First-principles data

Formula, Symmetry, Functional, Result
orthorhombic InCdNO, Pmc2_1, PBEsol+U+D4, atomic volume 15.6 Å³/atom
HfZrN2O, I4mm, DFT (r2SCAN), calculated energy gap 2.17 eV